Q: What does r2SCAN give for the (01-12) surface of Tb2SeS in R3m?
A: The adsorption energy of intact NH$_3$ (r²SCAN) is -1.02 eV.

Q: What does r2SCAN give for LaBi2O4I in P4/mmm?
A: The volumetric mass density is 7.89 g/cm^3, the decomposition energy (negative if stable) is -55 meV atom⁻¹ and the atomisation energy per atom is 4.69 eV atom⁻¹.

Q: What does HSE06 give for Zn24NbV15O64 in Cm?
A: The calculated band gap with SOC is 4.33 eV.

Q: What does r2SCAN give for Ni$_3$Pt$_7$ in C2/m, no. 12?
A: The average volume per atom is 14 Å³/atom.

Q: What does r2SCAN+rVV10 give for ReCd$_7$In$_{16}$Ge$_8$As$_{32}$ in I$\bar{4}$2m, no. 121?
A: The E$_f$ is -0.2 eV atom⁻¹.

Task: estimate the HSE06 result for ordered Mg$_{0.2}$Zn$_{0.8}$Te in P3m1, no. 156.
Answer: calculated electronic band gap 2.2 eV

Q: What does r2SCAN give for a (210)-oriented Mo$_3$Zn$_2$N surface in P4$_1$32, no. 213?
A: The surface energy per unit area is 2.3 J/m2.

Q: What does r2SCAN with spin-orbit coupling give for Ag$_3$SbS$_4$ in Pmn2$_1$, no. 31?
A: The r²SCAN spin-splitting energy ΔE at the VBM is 0.000 meV, the linear spin-splitting coefficient at the valence band maximum (r2SCAN) is 0.08 eV Å, the r2SCAN Rashba fraction of the VBM spin texture is 59 %, the r2SCAN share of the spin texture along one axis near the VBM is 99 % and the overall weight of one spin axis in the VB-edge spin texture with the r2SCAN meta-GGA is 99 %.

Task: estimate the PBEsol result for a (130)-oriented Zr$_4$AlC$_2$ surface in Cmcm, no. 63.
Answer: surface energy per unit area 1.9 J/m2

Task: estimate the r2SCAN+rVV10 result for CrZr$_3$S$_8$ in R$\bar{3}$m, no. 166 (remark: the magnetic order is undecided).
Answer: total magnetic moment per atom 0.2 Bohr magnetons per atom

Q: What does HSE06 give for BaNdInO4 in P21/c (remark: 4f levels left out)?
A: The calculated smallest direct gap is 4.25 eV.

Q: What does r2SCAN give for a neutral oxygen vacancy in CoGa$_2$O$_4$ (cobalt gallate) in Fd$\bar{3}$m, no. 227?
A: The total magnetic moment change ΔM upon vacancy formation is 0.00 μB.